{"compound": "Ta5Mn4Rh", "space_group": "P4/mmm", "method": "r2SCAN meta-GGA", "lattice parameter a [Å]": 3.039, "c [Å]": 15.67, "D_calc [g/cm3]": 14.08, "mean nearest-neighbor separation [Å]": 2.640, "min. internuclear distance [Å]": 2.615}
{"compound": "Ba2SrNBi", "space_group": "P2/m", "system": "tin-on-bismuth substitution (Sn_{Bi}), 1/6 substitution", "method": "r2SCAN meta-GGA", "lattice parameter a [Å]": 5.294, "lattice parameter b [Å]": 5.508, "c [Å]": 5.534, "⟨d⟩ from the doped site to its 12 NNs [Å]": 3.814, "relative change in volume per atom [%]": -0.159}
{"compound": "MnS", "space_group": "I-4m2", "system": "In substituting for Mn, 1 in 16", "method": "r2SCAN meta-GGA", "lattice parameter a [Å]": 3.953, "c [Å]": 5.552, "⟨d⟩ from the doped site to its 4 NNs [Å]": 2.618, "relative change in volume per atom [%]": 1.888}
{"compound": "HgCuF5", "space_group": "P-1", "method": "GGA-PBEsol", "lattice parameter a [Å]": 3.792, "lattice parameter b [Å]": 5.340, "c [Å]": 5.476}
{"compound": "Cu2CdGeTe4", "space_group": "I-42m", "system": "Sb substituting for Cu, 1 in 8", "method": "r2SCAN meta-GGA", "lattice parameter a [Å]": 6.338, "c [Å]": 11.96, "⟨d⟩ from the doped site to its 4 NNs [Å]": 2.980, "relative change in volume per atom [%]": 4.662}
{"compound": "MoTi3Si4", "space_group": "Cmc21", "method": "r2SCAN meta-GGA", "lattice parameter a [Å]": 7.326, "lattice parameter b [Å]": 9.890, "c [Å]": 6.395, "D_calc [g/cm3]": 5.045, "mean nearest-neighbor separation [Å]": 2.461, "min. internuclear distance [Å]": 2.377}
{"compound": "LaIrAl3", "space_group": "I4mm", "method": "r2SCAN meta-GGA", "lattice parameter a [Å]": 4.300, "c [Å]": 10.91, "D_calc [g/cm3]": 6.787, "mean nearest-neighbor separation [Å]": 2.623, "min. internuclear distance [Å]": 2.460}
{"compound": "Ge11Si", "space_group": "P-4m2", "method": "r2SCAN meta-GGA", "lattice parameter a [Å]": 4.002, "c [Å]": 16.91}
{"compound": "Zr3HfS4Se4", "space_group": "P1", "method": "r2SCAN+D3(BJ)", "lattice parameter a [Å]": 3.719, "lattice parameter b [Å]": 6.435, "c [Å]": 12.67}
{"compound": "scandium monochloride", "space_group": "R-3m", "experimental value": "a = 3.473, c = 26.71 Å (single crystal, X-ray diffraction)", "method": "r2SCAN+D3(BJ)", "lattice parameter a [Å]": 3.498, "c [Å]": 26.29, "D_calc [g/cm3]": 2.876, "mean nearest-neighbor separation [Å]": 2.567, "average spacing between neighboring layers [Å]": 8.762}
{"compound": "Cd4P7Te", "space_group": "P1", "system": "dopants on mutually distant sites", "method": "r2SCAN meta-GGA", "lattice parameter a [Å]": 7.643, "lattice parameter b [Å]": 7.683, "c [Å]": 10.17, "minimum distance between the two tellurium atoms [Å]": 3.985}
{"compound": "InScTe2", "system": "film, in (10-10) orientation,, approximately 11 Å thick, indexed in the unit cell of the ordered structure", "method": "GGA-PBEsol", "lattice parameter a [Å]": 4.143, "lattice parameter b [Å]": 23.43, "mean nearest-neighbor separation [Å]": 2.871, "vertical distance between the top and bottom atoms [Å]": 9.931}
{"compound": "M'-gadolinium tantalate", "system": "tellurium-on-tantalum substitution (Te_{Ta}), 1/4 substitution", "method": "GGA-PBEsol", "lattice parameter a [Å]": 5.166, "lattice parameter b [Å]": 5.483, "c [Å]": 5.383, "⟨d⟩ from the doped site to its 6 NNs [Å]": 2.088, "relative change in volume per atom [%]": 1.198}
{"compound": "In4Ga2P3Sb3", "space_group": "P1", "method": "r2SCAN meta-GGA", "lattice parameter a [Å]": 4.287, "lattice parameter b [Å]": 8.664, "c [Å]": 9.620}
{"compound": "Co8Zr3Sc", "space_group": "R3m", "system": "lutetium-on-scandium substitution (Lu_{Sc}), 1/4 substitution", "method": "r2SCAN meta-GGA", "lattice parameter a [Å]": 4.832, "c [Å]": 23.67, "⟨d⟩ from the doped site to its 16 NNs [Å]": 2.884, "relative change in volume per atom [%]": 0.416}
{"compound": "SnAu8", "space_group": "I4/mmm", "method": "r2SCAN meta-GGA", "lattice parameter a [Å]": 8.919, "c [Å]": 4.102, "D_calc [g/cm3]": 17.25, "mean nearest-neighbor separation [Å]": 2.919, "min. internuclear distance [Å]": 2.910}